MgO (space group #225), Sc–vacancy pair moving on the Mg sublattice, path: the lowest for long-range travel, charge -1 | HSE06 (remark: not checked against measurements) | migration barrier 2.98 eV | migration volume (positive if pressure raises the barrier) 3.9 Å³ | slope of the migration barrier with tensile biaxial strain in the (001) plane (minimum over orientations) -158 meV/% | slope of the migration barrier with tensile biaxial strain in the (001) plane (maximum over orientations) -5 meV/% | slope of the migration barrier with tensile strain under uniaxial stress along [110] (minimum over orientations) -198 meV/% | slope of the migration barrier with tensile strain under uniaxial stress along [110] (maximum over orientations) 48 meV/%
monoclinic HfO2(-111) ALD starting surface with 2.3 terminal hydroxyls and 2.3 bridging hydroxyls (OH) per nm², reaction W(CO)6 → W(CO)5* + CO (neutral ligand's displacement), lateral cell area of 1.31 nm² | RPBE//r2SCAN+rVV10 (remark: not checked against measurements) | reaction energy (from the separated reactants to the separated products) 1.71 eV | reaction energy (from the separated reactants to the adsorbed products, before desorption) 1.93 eV | desorption energy of the gaseous product -0.22 eV
a-GaZnO (Ga:Zn = 1:5), O atom (of a hydroxyl; neighbours Zn at 1.92 Å (which has 4 O), Zn at 1.95 Å (4 O); H at 0.991 Å; 0.99 Å from the defect) at interstitial H (charge +1; as a hydroxyl; nearest metals Zn at 2.5 Å, Zn at 2.5 Å, Zn at 2.6 Å, Zn at 2.8 Å and Zn at 2.9 Å) | r2SCAN with a full core hole (remark: such values missed their lab check; a learned potential made the glass; includes a lasting rearrangement of the glass) | shift of the onset of the O K-edge absorption (relative to the same atom without the defect) 1.68 eV | shift of the centroid of the O K-edge absorption (relative to the same atom without the defect) 0.88 eV
amorphous SiO2 with 4.1 F per nm², ligand transfer F* + HCOOH → HCOO* + HF, which hands HCOO to a top Si atom (originally bonded to 3 O and 1 F), 1.45 nm² cell | r2SCAN+rVV10 (remark: one patch of a glass that a learned potential made; the surface is metastable, as it has a lower form) | length of the new O-Si bond in the product 1.66 Å
hexagonal La2O3 (space group P-3m1), Ge on La's site next to Ge on La's site, charge +1, spin 1/2, about C1 symmetry, nucleus: O with 5 La at 2.42 to 2.82 Å, 3.31 Å from the atom with the most spin, mean of 2 alike | HSE06 (remark: this charge is never the stable one) | net p spin on the atom (in its PAW sphere) 0.019 electrons
wurtzite AlN (space group #186), Ti-for-Al substitution complexed with a Ga-for-Al substitution, charge 0, spin 1/2, about C1 symmetry, nucleus: Al with 4 N at 1.88 to 1.90 Å, 3.0 Å from the atom with the most spin | PBEsol on HSE06 geometries (remark: the isotropic part lacks core polarization) | isotropic ²⁷Al hyperfine coupling a 11.9 MHz | axial ²⁷Al hyperfine coupling b (A∥ = a + 2b) 0.49 MHz
decomposition of *(CH3)2NNH2 to *N(CH3)2 and *NH2 on NH-modified Rh(111) (NH coverage 7.9 nm⁻²), lateral cell area: 1.01 nm² | RPBE//rev-vdW-DF2 (remark: the layer rearranges into a higher form than its reference, and a lower one may exist; it binds differently on the clean surface) | energy of the transition state less that on the clean surface, both relative to the gas 2.49 eV
5-atom Sb cluster on H-terminated Ru(0001), H in fcc sites at full monolayer coverage, lowest in energy among the flat-lying isomers | r2SCAN+rVV10 | shortest Sb-Sb distance within the cluster 3.13 Å | shortest distance to a surface Ru atom 2.59 Å | net Bader charge on the cluster 1.40 e | net Hirshfeld spin moment on the cluster 0.0 μB | adhesion energy against the free cluster frozen in this shape (positive if bound) 9.62 eV
ligand exchange between Sn(CH3)4 and SiH3N(CH3)2 to give Sn(N(CH3)2)(CH3)3 and SiH3CH3 in the gas phase | ωB97M-V//ωB97X-D3(BJ) | Eckart tunneling factor at the highest transition state (100 °C) 1 | Eckart tunneling factor at the highest transition state (200 °C) 1 | Eckart tunneling factor at the highest transition state (300 °C) 1 | Eckart tunneling factor at the highest transition state (400 °C) 1
reaction Pt(MeCp)(CH3)* → Pt(CH3)* + (MeCp)* on Pt(111) | harmonic transition-state theory on optB88-vdW//rev-vdW-DF2 (remark: the same calculation in rev-vdW-DF2 missed its lab check on barriers; an adsorbate's ring lies on the surface, and has nearly left its metal) | log10 of the forward rate constant in s⁻¹ (200 °C) 8.1 | log10 of the forward rate constant in s⁻¹ (300 °C) 9.0 | log10 of the forward rate constant in s⁻¹ (400 °C) 9.7
wurtzite GaN (space group P63mc), Be on Ga's site next to interstitial Be, charge +1, Cs symmetry, local vibrational mode: the 10th highest of 10, shared by the defect's Be and Be, in a phonon gap | r2SCAN | share of the mode's kinetic energy (on the defect's Be with the longer distance to its nearest N) 0.34 | share of the mode's kinetic energy (on the defect's Be with the shorter distance to its nearest N) 0.29 | share of the mode's kinetic energy (on a Ga 2.41 Å from the defect's Be, the higher in share of 2 such) 0.05 | share of the mode's kinetic energy (on an N 1.77 Å from the defect's Be, the higher in share of 2 such) 0.04 | share of the mode's kinetic energy (on a Ga 2.41 Å from the defect's Be, the lower in share of 2 such) 0.04 | share of the mode's kinetic energy (on an N 1.77 Å from the defect's Be, the lower in share of 2 such) 0.04
Si2N2O (space group Cmc21), Co on Si's site, charge -2, spin 3/2, about C1 symmetry, nucleus: Si with 1 O at 1.64 Å and 3 N at 1.65 to 1.75 Å, 3.16 Å from the atom with the most spin | PBEsol on HSE06 geometries | net spin on the atom (in its Voronoi cell) 0.009 electrons